formula & space group & functional & result & lab value \\
\hline
B20 MnSi & P213 & hybrid DFT (HSE06) & density of states within about 0.2 eV of the Fermi level 0.323 states/eV per atom; spin polarisation near the Fermi level -24.69 %; largest spin moment on one atom 3.018 μB & ordered moment = 0.4 μB (B20, for Mn, approximate, low-temperature helical phase) \\
InAu & #62 & hybrid DFT (HSE06) & density of states within about 0.2 eV of the Fermi level 0.241 states/eV per atom & - \\
MgYPdAu & F-43m & DFT (r2SCAN) & density of states within about 0.2 eV of the Fermi level 0.555 states/eV per atom; mean Fermi velocity 7.037 10⁵ m/s; Drude plasma energy (mean over directions) 6.532 eV; resistivity times mean free path, ρλ (mean over directions) 9.058 10⁻¹⁶ Ω m² & - \\
Mg3Ti4 & #191 & SCAN & density of states within about 0.2 eV of the Fermi level 1.419 states/eV per atom & - \\